At the DFT (PBEsol) level, H_{i}⁰ in monoclinic Ge7Si4C in Cm, monoclinic (36-atom simulation cell) shows a density of states within about 0.4 eV of the Fermi level of 0.118 states/eV per atom. According to DFT-LDA, a neutral H interstitial in CrI3 in P-31m (24-atom cell, Cr-rich) (remark: doubtful: it includes the strain energy of another functional's geometry) has a defect formation energy of 1.0 eV. At the DFT (PBEsol) level, Ga substituting for Si in Fe2Al3Si in Fd-3m (1 in 4) shows a density of states within about 0.4 eV of the Fermi level of 0.608 states/eV per atom. At the DFT (PBEsol) level, Sr3Hf3HO8 in I4/mcm (middle pair) (remark: doubtful) shows a net spin moment of the cell of 0.233 μB and a largest spin moment on one atom of 0.013 μB. According to HSE06 hybrid DFT, W_{Au} in β-Ti3Au in Pm-3n, cubic (1/8 substitution) has a density of states within about 0.4 eV of the Fermi level of 0.748 states/eV per atom. At the optB88-vdW level, Fe_{Cu} in L12 AuCu3 (1/24 substitution) shows a density of states within about 0.4 eV of the Fermi level of 0.361 states/eV per atom, a spin polarisation near the Fermi level of -21.75 %, a net spin moment of the cell of 2.528 μB and a largest spin moment on one atom of 2.699 μB. According to DFT (PBEsol), monoclinic Fe2Pd8Ag in C2/m, monoclinic has a volume of 14 Å³/atom. At the r2SCAN meta-GGA level, V_{Cu}⁰ (site 3 of 4) in trigonal AuCu3Sn4 in P-3m1, trigonal (48-atom cell, chemical potentials of the pure elements) shows a defect formation energy of 0.3 eV. In the lab, Ni3Pb2S2 (R-3m) shows a = 5.576, c = 13.658 Å (shandite (β), 298 K). According to r2SCAN meta-GGA, rhombohedral Ni3Pb2S2 in R-3m, rhombohedral has a lattice constant a of 5.628 Å and a lattice constant c of 13.59 Å. At the r2SCAN meta-GGA level, a sheet of ReOF2 shows a work function of 7.2 eV. According to r2SCAN meta-GGA, Br substituting for S in a sheet of HfSTe (25% Br) has a height between the outermost atoms of 3.707 Å, a mean distance from the doped site to its 3 nearest neighbours of 2.794 Å and a change in area per atom of -0.267 %. At the HSE06 hybrid DFT level, the (11-20) surface of La2NiZnO6 in R-3 (8.2 Å film) shows an electron affinity of 5.4 eV. According to HSE06 hybrid DFT, tetragonal TiWCu (100) in P4/nmm, tetragonal (slab thickness = 4.7 Å) has a work function of 3.8 eV. According to HISS, V_{Y}⁰ in rhombohedral YSc3Ni4 in R-3m, rhombohedral (32-atom simulation cell) has a density of states within about 0.4 eV of the Fermi level of 0.492 states/eV per atom. At the r²SCAN+rVV10 level, O_{i}⁰ in monoclinic Hf4NbCN4 in Cm, monoclinic (30-atom simulation cell) shows a density of states within about 0.4 eV of the Fermi level of 0.248 states/eV per atom. At the HSE06 hybrid DFT level, the (11-20) surface of Mg6Pd2Cu in P-3m1 (4.6 Å film) shows a density of states within about 0.2 eV of the Fermi level of 0.454 states/eV per atom. At the r²SCAN+rVV10 level, Bi_{Pb} (next to 5 S and 1 Se) in orthorhombic Pb4S3Se in Cmmm, orthorhombic (1/16 substitution) shows a computed widest gap near the Fermi level of 0.305 eV and a computed gap between filled and empty levels of 0.000 eV. At the r²SCAN+rVV10 level, a neutral Ga vacancy in BaGa2O4 in Ama2 (42-atom cell) shows a net spin moment of the cell of 1 μB and a largest spin moment on one atom of 0.704 μB. At the HSE06 hybrid DFT level, tetragonal La3Ti2N6 in I4/mmm, tetragonal shows a computed band gap of 0.0 eV. At the HSE06 hybrid DFT level, O_{i}⁰ in monoclinic YAlGe2O7 in C2, monoclinic (33-atom cell, chemical potentials of the pure elements) shows a defect formation energy of 1.4 eV. According to PBEsol+DMFT, Ni_{S} in orthorhombic InS (indium(II) sulfide) in Pnnm, orthorhombic (1/16 substitution) has a largest lasting moment of a d shell in the paramagnet of 0.000 μB and a largest instantaneous moment of a d shell of 0.569 μB. At the DFT (PBEsol) level, LaIrSbO6 in P312 shows a density of states within about 0.2 eV of the Fermi level of 0.542 states/eV per atom, a spin polarisation near the Fermi level of -77.74 %, a shear modulus (Hill average) of 50.15 GPa, a Young's modulus (Hill average) of 134.8 GPa, an elastic constant C11 of 243.8 GPa and an elastic constant C12 of 139.7 GPa. At the N12-SX level, the (001) surface of BaCaPb in P4/nmm (8.4 Å film) shows a computed band gap of 0.4 eV. According to mBEEF, Zr_{Ca} in hexagonal Ca2PdCuP2 in P-6m2, hexagonal (1/18 substitution) (remark: doubtful) has a density of states within about 0.4 eV of the Fermi level of 0.240 states/eV per atom. At the r2SCAN meta-GGA level, Ca substituting for K in K2UF6 in P-62m (16.7% Ca) shows a net spin moment of the cell of 7 μB and a largest spin moment on one atom of 1.968 μB. At the r²SCAN+SOC level, rhombohedral Nb3W (0001) in R-3m, rhombohedral (slab thickness = 4.6 Å) shows a density of states within about 0.2 eV of the Fermi level of 1.036 states/eV per atom. According to HSE06 hybrid DFT, Li6Be3Si2Ge in Imm2 has a volume of 12 Å³/atom. According to r2SCAN meta-GGA, Bi substituting for Ga in TlSe-type InGaTe2 in I4/mcm (1 in 8) has a lattice constant a of 8.551 Å, a lattice constant c of 6.940 Å, a mean distance from the doped site to its 4 nearest neighbours of 2.996 Å and a change in volume per atom of 2.442 %. According to r2SCAN meta-GGA, Bi_{Sb} in tetragonal Y2Pt9Sb in P4/mmm, tetragonal (1/4 substitution) has a substitution energy of 0.7 eV. According to PET-MAD-S 1.6 (machine-learned potential), triclinic Hf4NbMoC2N4 in P1, triclinic has a volume of 11 Å³/atom. According to HSE06 hybrid DFT, Si substituting for Pd in Pd in Fm-3m (1 in 27) has a density of states within about 0.4 eV of the Fermi level of 1.149 states/eV per atom. According to MS1, orthorhombic NbPtAu (001) in Cmcm, orthorhombic (slab thickness = 4.6 Å) has a work function of 4.8 eV.